DFT results

YMnAl intermetallic in P4/nmm, (100) facet, thickness t = 4.2 Å; PET-OMat-S (machine-learned potential); surface energy: 1.3 J/m2
MgO in Fm-3m, (001) surface, 12.6 Å film; SCAN (remark: doubtful: it includes the strain energy of another functional's geometry); surface energy: 1.2 J/m2; vs observed: surface energy = 1.2 J/m² (rock-salt, (001) face)
(110) cubic boron monoarsenide surface, thickness t = 11.9 Å; SevenNet-l3i5 (machine-learned potential); surface energy: 1.0 J/m2
(110) Ge2 Li1 N3 surface in Cmc21, thickness t = 4.8 Å; r²SCAN+SOC (remark: doubtful: it includes the strain energy of another functional's geometry); surface energy: 1.5 J/m2
(110) hafnium(IV) silicate surface in F-43m, thickness t = 8.7 Å; DFT (PBEsol) (remark: doubtful: it includes the strain energy of another functional's geometry); surface energy: 1.6 J/m2
(11-20) nitrate of potash-III surface, thickness t = 11.0 Å; SevenNet-0 (machine-learned potential); surface energy: 0.2 J/m2
strontium calcium nickel arsenide (SrCaNi4As4) in C2/m, (010) facet, thickness t = 8.2 Å; DFT (PBEsol); surface energy: 1.0 J/m2
Y2Al3SnSi in Cm, (010) surface, 4.1 Å film; DFT (PBEsol); surface energy: 1.2 J/m2
(10-10) hcp hafnium metal surface in P63/mmc, thickness t = 5.5 Å; DFT (r2SCAN) (remark: doubtful: it includes the strain energy of another functional's geometry); surface energy: 2.1 J/m2
Au2Ag intermetallic in P-3m1, (0001) facet, thickness t = 14.1 Å; r²SCAN+rVV10 (remark: doubtful: it includes the strain energy of another functional's geometry); surface energy: 1.0 J/m2
(100) C1 Si5 surface in Imm2, thickness t = 5.3 Å; SCAN (remark: doubtful: it includes the strain energy of another functional's geometry); surface energy: 1.6 J/m2
cesium indium oxide (CsInO2) in P63/mmc, (11-20) facet, thickness t = 8.5 Å; LAK (remark: doubtful: it includes the strain energy of another functional's geometry); surface energy: 0.5 J/m2
(110) Cd2 Mg1 O2 S2 Zn1 surface in Amm2, thickness t = 5.2 Å; SevenNet-l3i5 (machine-learned potential); surface energy: 0.6 J/m2
(100) C54-titanium disilicide surface, thickness t = 3.6 Å; WC (remark: doubtful: it includes the strain energy of another functional's geometry); surface energy: 2.1 J/m2
(11-20) C1 N1 Nb2 surface in R-3m, thickness t = 4.7 Å; DFT (PBEsol) (remark: doubtful: it includes the strain energy of another functional's geometry); surface energy: 3.1 J/m2
(100) titanium orthosilicate surface in Cmmm, thickness t = 6.2 Å; DFT (PBE) (remark: doubtful: it includes the strain energy of another functional's geometry); surface energy: 0.4 J/m2
ReSTe in F-43m, (001) surface, 5.0 Å film; PET-OMat-S (machine-learned potential); surface energy: 0.6 J/m2
(001) ε-iron monosilicide surface in P213, thickness t = 6.7 Å; SCAN (remark: doubtful: it includes the strain energy of another functional's geometry); surface energy: 2.8 J/m2
(10-10) w-boron nitride surface in P63mc, thickness t = 8.8 Å; DFT (PBEsol); surface energy: 2.3 J/m2
(110) indium monophosphide surface, thickness t = 4.2 Å; DFT (PBEsol) (remark: doubtful: it includes the strain energy of another functional's geometry); surface energy: 0.6 J/m2; vs observed: surface energy = 0.86 J/m² ((110) face, fracture surface energy)
wurtzite CdS in P63mc, (10-10) surface, 3.6 Å film; DFT (PBE); surface energy: 0.2 J/m2
(001) face-centered tetragonal indium metal surface, thickness t = 9.1 Å; DFT (r2SCAN) (remark: doubtful: the k-mesh, or the interpolation on it, may be too coarse); surface energy: 0.4 J/m2; vs observed: In (I4/mmm): mean surface energy = 0.674 J/m² (high temperature, near melting point)
Hg2P3Cl in C2/c, (001) surface, 11.2 Å film; PBE+D3 (remark: doubtful: it includes the strain energy of another functional's geometry); surface energy: 0.8 J/m2
hafnium titanium nitride (HfTiN) in Cmmm, (010) facet, thickness t = 7.5 Å; MACE-MPA-0 (machine-learned potential); surface energy: 2.3 J/m2
indium aluminum gallium arsenide (In4AlGaAs6) in Cm, (010) facet, thickness t = 18.9 Å; DFT (PBE) (remark: doubtful: it includes the strain energy of another functional's geometry); surface energy: 0.5 J/m2
Pb2SSe in P3m1, (11-20) surface, 7.6 Å film; SCAN (remark: doubtful: it includes the strain energy of another functional's geometry); surface energy: 0.1 J/m2
MoReS2Te2 in Imm2, (110) surface, 10.2 Å film; DFT (PBE); surface energy: 0.4 J/m2
CoGa3 intermetallic in P42/mnm, (100) facet, thickness t = 9.4 Å; MACE-MPA-0 (machine-learned potential); surface energy: 1.4 J/m2
(11-20) Al2 As1 In1 P2 surface in P3m1, thickness t = 6.0 Å; DFT (PBEsol); surface energy: 0.9 J/m2
zirconium titanium silicide (ZrTiSi2) in Pmn21, (100) facet, thickness t = 7.5 Å; DFT (r2SCAN) (remark: doubtful: it includes the strain energy of another functional's geometry); surface energy: 1.9 J/m2
PtNi2Al3 in Cmmm, (100) surface, 8.3 Å film; SevenNet-0 (machine-learned potential); surface energy: 1.0 J/m2
(001) bcc elemental iron surface, thickness t = 11.3 Å; EAM (force field); surface energy: 1.8 J/m2; vs observed: Fe (Im-3m): mean surface energy = 2 J/m² (rounded value)